Computed values

[r2SCAN meta-GGA] Ti5Ru6In intermetallic in Immm, orthorhombic: intensity reflection coefficient at 450 nm = 60 %, intensity reflection coefficient at 550 nm = 59 %, intensity reflection coefficient at 633 nm = 58 %, intensity reflection coefficient at 650 nm = 57 %
[r2SCAN meta-GGA] yttrium silver antimonide (Y5Ag2Sb) in I4/mcm, tetragonal: formation energy from the elements = -0.51 eV/atom
[r2SCAN+rVV10] Rb5Au2OCl in Immm, orthorhombic: cell volume per atom = 35.6 Å3/atom
[r2SCAN+rVV10] C8H3F2NO in P212121, orthorhombic: electron effective mass = 7.00 m0
[r2SCAN meta-GGA] Ag7Ga5 intermetallic in C2/m, monoclinic: resistivity–mean free path product along the worst axis = 14.5 ×10⁻¹⁶ Ω m²
[r2SCAN meta-GGA] LaNiZn intermetallic in C2/m, monoclinic: ⟨q_Bader⟩(La) = 1.26 e, ⟨q_Bader⟩(Ni) = -0.77 e, ⟨q_Bader⟩(Zn) = -0.49 e
[r2SCAN+rVV10] C12H10Cl2N2 in P-1, triclinic: valence-band separation Ev1 − Ev2 = 0.01 eV
[r2SCAN meta-GGA] SrHfTiIr2 in I-4m2: real part of the dielectric function at 633 nm = 4.9, optical dielectric constant (imaginary part, 633 nm) = 17
[r2SCAN meta-GGA] Zr4MoPt intermetallic in F-43m, cubic: formation energy from the elements = -0.43 eV/atom
[r2SCAN+rVV10] rubidium yttrium beryllium bromide (RbYBe2Br8) in R-3, rhombohedral: cell volume per atom = 28.9 Å3/atom
[r2SCAN+U shifted to the HSE06 gap] ZnVO(PO4) in C2/c, monoclinic: long-wavelength refractive index = 1.82, electronic contribution to the dielectric constant = 3.32, refractive index at a wavelength of 589 nm = 1.86, long-wavelength birefringence = 0.173, birefringence at 589 nm = 0.198, Vd = 33
[r2SCAN meta-GGA] NbPtZn intermetallic in Immm, orthorhombic: C11 = 350 GPa, C12 = 114 GPa, C13 = 149 GPa, C22 = 370 GPa, C23 = 117 GPa, C33 = 337 GPa
[r2SCAN meta-GGA] rubidium thallium rhenium fluoride (RbTl2ReF8) in P2/m, monoclinic: distance to the convex hull = 72 meV atom⁻¹, atomization energy per atom = 3.96 eV/atom, density ρ = 5.54 g cm⁻³, energy of formation including the spin-orbit interaction = -2.304 eV/atom
[r2SCAN+rVV10] NaCeBr4 in C2/m: Ce–Br nearest-neighbor distance = 2.85 Å, Na–Br nearest-neighbor distance = 2.96 Å
[r2SCAN meta-GGA] YAu2In2 intermetallic in Pmmn, orthorhombic (remark: metallic, and in good metals electrons carry most of the heat): bulk/shear modulus ratio = 3.19, vl = 3.37 km s⁻¹, shear wave velocity = 1.59 km s⁻¹, average acoustic velocity = 1.79 km s⁻¹, Debye temperature = 186 K, κ_min = 0.45 W/(m K)
[r2SCAN+rVV10] CoVSe3 in Ama2: in-plane effective electron mass m*e,∥ = 2.1 m0, density of states effective mass for electrons = 5.0 m0, electron effective density of states (Nc) at 300 K = 2.8e+20 cm^-3, ΔE to next CB (same spin) = 0.00 eV, hole effective mass mp* = 2.8 m0, in-plane hole effective mass m*h,∥ = 3.3 m0